Calculated properties

At the DFT (PBEsol) level, W2CoCuAl4 (R-3m) shows an average DOS within approximately ±0.2 eV of the Fermi level of 0.774 states/eV per atom.
According to vdW-DF2, Mg₂Cu (Fm3̄m, No. 225) has an average DOS within approximately ±0.2 eV of the Fermi level of 0.464 states/eV per atom, a Fermi velocity averaged over the Fermi surface of 9.420 10⁵ m/s and a ΔE relative to P3̄m1 of -142.9 meV/atom.
According to optB88-vdW, Ti₅ZnGa₂ (I4/mmm, No. 139) has an average DOS within approximately ±0.2 eV of the Fermi level of 0.961 states/eV per atom.
At the DFT (PBEsol) level, Sr₂Zn₃Ga₄Si (P4̄m2, No. 115) ((001) in-plane biaxial strain of +1.6%, no out-of-plane cell relaxation) (remark: doubtful) shows an average DOS within approximately ±0.2 eV of the Fermi level of 0.277 states/eV per atom and an E_strain of 3.416 meV/atom.
At the rev-vdW-DF2 level, Ca5PdAg4 (P4/mmm) (+1% uniaxial strain along [100]) shows an average DOS within approximately ±0.2 eV of the Fermi level of 0.599 states/eV per atom.
At the DFT (r2SCAN) level, Cu6SiGe (Pmm2) shows an average DOS within approximately ±0.2 eV of the Fermi level of 0.261 states/eV per atom.
At the r2SCAN+D4 level, AgAl2Se4 (P-42m) shows an average DOS within approximately ±0.2 eV of the Fermi level of 0.509 states/eV per atom.
At the vdW-DF3-opt2 level, Sr6IrO (P-31m) (+1.6% uniaxial strain along [0001]) shows an average DOS within approximately ±0.2 eV of the Fermi level of 0.673 states/eV per atom.